A surface O atom (bonded to H and Si, and to Ni of the adsorbate; 0.4 Å below the adsorbate-free surface's top heavy atom) beside the adsorbed product of the step O-H* + Ni(iPr-amd)2 → O-Ni(iPr-amd)* + HiPr-amd (iPr-amd = N,N'-diisopropylacetamidinato) on α-cristobalite SiO2(101) with 4.9 single silanols per nm² (coverage 0.61 per nm²) was studied in r2SCAN on r2SCAN+rVV10 geometries (remark: the product may have lower forms), where its ground-state Bader charge of O equals -1.44 e and its Bader charge of O with the core hole (hole charge included) equals -0.88 e.

Rh(EtCp)(CO)2 adsorbed on Rh(111) precovered with 7.6 CO per nm² (A = 1.57 nm²) was studied in rev-vdW-DF2, where its d_min(Rh_ads-Rh_surf) equals 2.61 Å, its d_min(C–Rh), adsorbate C to surface Rh equals 1.94 Å, its d_max(C-C) within the adsorbate equals 1.54 Å, its longest intra-adsorbate Rh-C bond length equals 2.29 Å and its internal C-O bond length of the adsorbate equals 1.17 Å.

HCOO adsorbed on Ru(0001) precovered with 4.9 C2H5 per nm² (1.02 nm² cell) was studied in RPBE//rev-vdW-DF2 (remark: the same calculation in rev-vdW-DF2 missed its lab check on clean surfaces; the layer has a lower arrangement that the search missed; the search may have missed a lower arrangement of the layer), where its reaction energy to form it from the gases H2O, CH4 and H2 equals 1.76 eV and its ΔE_ads relative to the clean surface (positive = weaker adsorption) equals 0.19 eV.

Within HSE06-D3(BJ)//r2SCAN+rVV10, the reaction Zr(hfac)4* → Zr vacancy + Zr(hfac)4(g) at a top Zr atom (originally bonded to 6 F) on ZrF4 in amorphous form (cell area 1.39 nm²) (remark: not checked against measurements; a state may be metastable; crowded by its periodic images; one site of one small amorphous model) is found to have a desorption energy of the volatile etch product of 0.96 eV.

Within rev-vdW-DF2, CH3CHCH(a) → CH3CCH(a) + H(a) on the Ir(100) facet (remark: this method missed its lab check) is found to have an intrinsic activation energy of the surface step, from the adsorbed reactant of 0.06 eV.

An O atom (neighbours Ga at 1.88 Å (which has 4 O), Ga at 1.88 Å (4 O), Ga at 1.97 Å (5 O)) in non-crystalline Ga-Zn oxide of metal composition Ga:Zn = 1:1 (defect-free quenched configuration #5, spectral broadening 1 eV, measured ZnO peak used as the energy calibration standard) was studied in LAK with a full core hole on r2SCAN geometries (remark: not checked against measurements; a learned potential made the glass), where its height of the only peak in the O K-edge absorption cross-section equals 1.49 Mb.

Within r2SCAN on HSE06 geometries, the v_O-H_i associate in A-type lanthanum oxide (charge -3, spin 1, on the O site with 4 La at a mean 2.39 Å, about C3v symmetry, nucleus: La with 1 H at 2.29 Å and 6 O at 2.39 to 3.01 Å, with the most spin, mean of 3 alike) (remark: hardly checked against measurements for such a metal; not fully relaxed; the orbital term is left out, and may be large; the isotropic part lacks core polarization) is found to have a ¹³⁹La Fermi contact hyperfine coupling of 79.0 MHz and an anisotropic HF constant b of ¹³⁹La (defined by A∥ = a + 2b) of -4.88 MHz.

Within r²SCAN, vacancy-assisted La migration in ruthenium aluminide (Pm-3m, cubic) (begun from La on an Ru site and an Ru vacancy, lowest pair configuration with La relocated to an Al site) is found to have a QTAIM (Bader) net atomic charge of La at the saddle point of 0.79 e, a magnetic moment of La at the transition state of 0 Bohr magnetons, a defect relaxation volume in the saddle-point configuration of 21.1 Å^3, a shortest La-Al interatomic distance at the saddle point of 2.83 Å and a shortest La-Ru interatomic distance at the saddle point of 2.84 Å.

Within PBE0-D3(BJ)//ωB97X-D3(BJ), the gas-phase dissociative electron attachment e⁻ + LaH(iPr)2 → LaH(iPr) + iPr⁻ (remark: not checked against measurements) is found to have a thermodynamic threshold energy at 0 K of 2.81 eV.

Cu on Ge's site in rutile GeO2 (P42/mnm) (charge +1, spin 2, about C2v symmetry, nucleus: O with 3 Ge at 1.89 to 1.90 Å, 3.43 Å from the atom with the most spin, mean of 4 alike) was studied in HSE06, where its net p-electron spin within the atom's projector augmented-wave sphere equals 0.026 electrons.

Within LAK on r2SCAN geometries, an O atom (bonded to 2 Ga and 1 Zn; 2.50 Å from the defect) at an O vacancy holding one H (charge +1; as H on metal; the missing O was bonded to 3 Ga; nearest metals Ga at 1.6 Å, Ga at 2.2 Å, Ga at 2.7 Å, Zn at 3.2 Å and Ga at 3.5 Å) in non-crystalline Ga-Zn oxide of metal composition Ga:Zn = 2:1 (remark: such values missed their lab check; a learned potential made the glass; the sign means little, as η is near 1) is found to have a ¹⁷O NMR quadrupolar coupling parameter C_Q of 4.19 MHz.

Within G0W0@ωB97X-D3(BJ)//ωB97X-D3(BJ), gaseous S2F2 (name: disulfur difluoride) (remark: not checked against measurements) is found to have an ionisation energy of occupied level 8, counted from the highest, degenerate levels grouped of 21.6 eV, an ionisation energy of occupied level 9, counted from the highest, degenerate levels grouped of 26.5 eV and an ionisation energy of occupied level 10, counted from the highest, degenerate levels grouped of 37.6 eV.

An O atom (neighbours Ga at 1.82 Å (which has 4 O), In at 2.11 Å (5 O), In at 2.12 Å (6 O); 2.75 Å from the defect) at an O vacancy (charge +2; the missing O was bonded to 1 In and 2 Ga; nearest metals In at 2.2 Å, Ga at 2.4 Å, Ga at 3.2 Å, In at 3.7 Å and Ga at 3.8 Å) in amorphous 3:2:1 indium-gallium-zinc oxide was studied in HSE06 ΔSCF on r2SCAN geometries (remark: not checked against measurements; a learned potential made the glass; without the cell's charged background, about 0.2 eV higher per unit of positive charge), where its O 1s BE shift vs. mean O BE of the defect-free film equals 0.02 eV.

C in a subsurface interstitial site below the Si-terminated (011) face of RhSi in the MnP structure (lattice parameters ordered b < a < c, 1.3 atoms nm⁻² C, minimum-energy site 2.15–4.3 Å into the slab) was studied in rev-vdW-DF2 (remark: a whole plane shifted sideways, so it may depend on the slab's size), where its maximum host-atom displacement equals 0.63 Å and its host strain energy E_strain equals 1.38 eV.

an extra O atom in amorphous Ta50Si20N30 (in one cell, at the highest saddle of the easiest endless path, with nearby atoms Ta 1.96, Ta 1.96, Ta 1.97 Å away, without zero-point energy) was studied in PBEsol on rescaled r2SCAN geometries (remark: not checked against measurements; the glass itself settled at a site, which makes this unsure; a site's energy may be too low, if the glass itself settled; a most stable site has a host atom moved to another place, and a lower one may have been missed; for H in metallic glasses such barriers are mostly above the measured ones; a learned potential made the glass), where its diffusion barrier equals 2.84 eV.

Within PBE0-D3(BJ)/SMD//B3LYP-D4, hydrolysis of the Si–Ge bond in the SiGe cluster model Si(GeH3)(OH)2-GeH3 by H2O in aqueous solution (in neat water with 2 additional explicit waters, associative route) (remark: this method missed its lab check; the change with temperature is unreliable; ωB97M-V's barriers for Ge and SiGe are far above those from measured etch rates) is found to have a log10 k (Eyring, per bond, k in s⁻¹, 80 °C, pure water) of 0.7 and a log10 k (Eyring, per bond, k in s⁻¹, 160 °C, pure water) of 1.5.

An In atom (bonded to 5 O; 3.89 Å from the defect) at an O vacancy (charge +2; the missing O was bonded to 2 In and 1 Ga; nearest metals Ga at 1.8 Å, In at 2.0 Å, In at 2.5 Å, In at 3.4 Å and Zn at 3.5 Å) in amorphous 3:1:1 indium-gallium-zinc oxide was studied in HSE06 on r2SCAN geometries (remark: such values missed their lab check, which had only other elements; a learned potential made the glass; includes a lasting rearrangement of the glass), where its ¹¹⁵In nuclear quadrupole coupling constant (C_Q) equals 207 MHz.

α-phase Ga2O3 (space group R-3c) with 6.25% of the Ga atoms replaced by Nb (2.6×10²¹ cm⁻³) (periodic charge-neutral doping, pristine r2SCAN lattice constants, SOC not included) was studied in r²SCAN (remark: not checked against measurements), where its calculated Eg (undoped host) equals 3.513 eV.

Within ωB97M-V//ωB97X-D3(BJ), the gas-phase dissociation Ru(NH2)(hfac)(CO)2⁺ → Ru(hfac)(CO)2⁺ + NH2 (hfac: hexafluoroacetylacetonato) (remark: not checked against measurements) is found to have a dissociation energy D_0 of 2.56 eV.

the complex of MoO2(C2H5)I with Al(C2H5)2I formed when MoO2I2 and Al(C2H5)3 exchange ligands in the gas phase (singlet state) was studied in ωB97M-V//ωB97X-D3(BJ) (remark: not checked against measurements), where its ΔH(298 K) relative to separated reactants equals -159.7 kJ/mol.

Within optB88-vdW//rev-vdW-DF2, Pt(CH3C(O)CHC(CH2)O)(acac) adsorbed on Pt(111) (acac: acetylacetonate) (remark: the same calculation in rev-vdW-DF2 missed its lab check) is found to have a formation energy ΔEf with respect to solid platinum and gaseous CH4, H2O and H2 of 9.49 eV.

C on O's site in beta-Ga2O3 (C2/m) (on the 4i site with 3 Ga neighbours at a mean 1.87 Å) was studied in r²SCAN, where its Bader charge of the C atom in charge state +6 equals 2.40 e.

Within r²SCAN, hafnium carbide (Fm-3m, cubic) (tensile axis ∥ [110], all other σij = 0) is found to have a lateral strain in the [001] direction at 1% elongation of -0.2 %, a lateral strain in the [001] direction at 2.5% elongation of -0.4 %, a lateral strain in the [001] direction at 5% elongation of -0.8 %, a lateral strain in the [001] direction at 7.5% elongation of -1.3 %, a lateral strain in the [001] direction at 10% elongation of -1.7 % and a lateral strain in the [001] direction at 12.5% elongation of -2.2 %.

gaseous SrS (name: strontium monosulfide) was studied in binary-encounter-Bethe (BEB) theory on G0W0 levels//ωB97X-D3(BJ) (remark: not checked against measurements), where its total electron-impact ionization cross section Q_ion(50 eV) equals 15.2 Å², its total electron-impact ionization cross section Q_ion(70 eV) equals 13.8 Å², its total electron-impact ionization cross section Q_ion(100 eV) equals 11.8 Å², its total electron-impact ionization cross section Q_ion(200 eV) equals 7.94 Å², its total electron-impact ionization cross section Q_ion(500 eV) equals 4.10 Å² and its total electron-impact ionization cross section Q_ion(1000 eV) equals 2.36 Å².